Simulation summary

Q: What does GGA-PBEsol give for InGaAl4As6 (Cm)?
A: The electron band mass is 0.08 m0.

Q: What does HSE give for BaV2F6 (P-31m) (remark: not the ground state)?
A: The formation energy is -3.50 eV atom⁻¹.

Task: estimate the GGA-PBEsol result for a (10-10)-oriented Zn6TaTi2 surface (P6/mmm, #191) (6.3 Å thick film).
Answer: surface energy σ 1.82 J m-2

Task: estimate the r²SCAN result for Al6Pd5 (C2/m, #12).
Answer: D(E) averaged from about 0.4 eV below to about 0.4 eV above E_F 0.303 states/eV per atom

Q: What does r²SCAN give for a (001)-oriented Ga2NiSc surface (Cmcm, #63) (12.8 Å thick film)?
A: The avg. NN distance r_NN is 2.486 Å, the slab thickness between the outermost nuclei is 11.98 Å and the shortest nearest-neighbor distance is 2.384 Å.

Q: What does r²SCAN give for a (100)-oriented MoWTa3 surface (C2/m, #12) (13.1 Å thick film)?
A: The surface energy σ is 3.24 J m-2.

Task: estimate the HSE result for the (100) face of NpAs2 (neptunium diarsenide) (P4/nmm, #129) (3.9 Å thick film).
Answer: calculated energy band gap 0.00 eV

Q: What does GGA-PBEsol give for Al2B5N7 (C2, #5)?
A: The mean electronic dielectric constant ε_∞ is 4.776 and the orientationally averaged refractive index in the long-wavelength limit is 2.186.

Task: estimate the r2SCAN+SOC result for CaPd6As4 (P-6m2).
Answer: D(E) averaged from about 0.4 eV below to about 0.4 eV above E_F 0.501 states/eV per atom

Task: estimate the HSE result for SnPdS (Pca21, #29).
Answer: calculated direct band gap 0.523 eV

Task: estimate the HSE result for Rh9La3B2Ge (P-3m1, #164).
Answer: bulk modulus 164 GPa

Task: estimate the r²SCAN result for In2La3 (Immm, #71).
Answer: D(E) averaged from about 0.2 eV below to about 0.2 eV above E_F 0.777 states/eV per atom

Task: estimate the r²SCAN result for a (010)-oriented ZnHgBeTe3 surface (Imm2, #44) (8.5 Å thick film).
Answer: surface energy σ 0.26 J m-2

Q: What does GGA-PBEsol give for a lead-on-silver substitution in MnAg2F6 (C2/m, #12) (1 of 6 replaced)?
A: The net spin magnetisation per cell is 10 μ_B and the largest single-site spin moment (m_max) is 2.845 μ_B.

Task: estimate the HSE result for a (11-20)-oriented In2Zn2YLa surface (P-3m1, #164) (9.3 Å thick film) (remark: doubtful: it includes the strain energy of another functional's geometry).
Answer: surface energy σ 1.14 J m-2

Task: estimate the r²SCAN result for a (010)-oriented Cr4N surface (Fdd2, #43) (9.2 Å thick film).
Answer: electron work function 3.74 eV

Task: estimate the r²SCAN result for the (11-20) surface of LiLuSTe (P3m1) (12.2 Å film).
Answer: E_vac − E_VBM 5.30 eV

Q: What does HISS give for a (11-20) thin film of Al2PtCa (approximately 9 Å thick, indexed in the ordered unit cell, with Mg on the outermost Al sites)?
A: The D(E) averaged from about 0.2 eV below to about 0.2 eV above E_F is 0.430 states/eV per atom.

Task: estimate the r²SCAN result for a lithium-on-magnesium substitution in MgZrO3 (magnesium zirconate) (R-3, #148) (1 of 8 replaced).
Answer: net spin magnetisation per cell 1 μ_B and largest single-site spin moment (m_max) 0.122 μ_B

Q: What does GGA-PBEsol give for the (10-10) surface of Zr6AlAs2 (P-62m) (6.3 Å film)?
A: The calculated energy band gap is 0.00 eV.

Task: estimate the MACE-MPA-0 (machine-learned potential) result for Cu12PtNi (P-1, #2).
Answer: bulk modulus 143 GPa

Q: What does MS-B86bl give for a germanium-on-silicon substitution in Rh2CaSi2 (I4/mmm, #139) (1 of 10 replaced)?
A: The D(E) averaged from about 0.4 eV below to about 0.4 eV above E_F is 0.326 states/eV per atom.

Q: What does GGA-PBEsol give for Sn3ZnPt4Ca2 (C222, #21)?
A: The unit cell dimension a is 5.927 Å, the b lattice parameter is 6.117 Å and the lattice parameter c is 11.45 Å.

Task: estimate the r²SCAN result for a neutral O vacancy (next to 2 Ru) in LiBa3Ru2O9 (P-3m1) (30-atom cell).
Answer: D(E) averaged from about 0.4 eV below to about 0.4 eV above E_F 0.590 states/eV per atom

Q: What does r²SCAN give for Rh4HfLa2Ge3 (P-4m2, #115)?
A: The unit cell dimension a is 4.209 Å and the lattice parameter c is 10.85 Å.

Q: What does HSE give for a (100)-oriented Al2Ga2Eu surface (I4/mmm, #139) (8.4 Å thick film)?
A: The calculated energy band gap is 0.00 eV.

Task: estimate the HSE06+D3(BJ) result for a two-dimensional structure of VZrHfS6 (Cm, #8) (number of layers: 1) (remark: doubtful: it includes the strain energy of another functional's geometry).
Answer: formation energy -1.45 eV atom⁻¹

Task: estimate the r2SCAN+SOC result for a fluorine-on-nitrogen substitution in InTi4MgN2 (P-6m2, #187) (1 of 8 replaced).
Answer: D(E) averaged from about 0.4 eV below to about 0.4 eV above E_F 0.560 states/eV per atom

Q: What does HSE give for an indium-on-iridium substitution in Al3Co2Ir (P4/mmm, #123) (1 of 4 replaced) (remark: doubtful)?
A: The net spin magnetisation per cell is 6.075 μ_B.

Task: estimate the DFT-LDA result for a (10-10)-oriented Ti3N surface (R-3c, #167) (4.4 Å thick film).
Answer: electron work function 3.30 eV

Q: What does r²SCAN give for a (10-11)-oriented Zn4AgAu2 surface (R-3m, #166) (3.7 Å thick film)?
A: The avg. NN distance r_NN is 2.531 Å, the slab thickness between the outermost nuclei is 2.972 Å and the shortest nearest-neighbor distance is 2.483 Å.

Task: estimate the HSEsol result for a (010)-oriented RuHfSi surface (Pnma, #62) (6.1 Å thick film) (remark: doubtful: it includes the strain energy of another functional's geometry).
Answer: surface energy σ 2.95 J m-2